Computed values

At the DFT-r2SCAN level, a silicon–nitrogen defect pair (Si(Hf)–N(i)) in m-hafnium(IV) oxide (remark: the host may rearrange around Si_Hf–N_i(-3)) shows a metastable transition level above valence band (-2/-3) of 1.64 eV.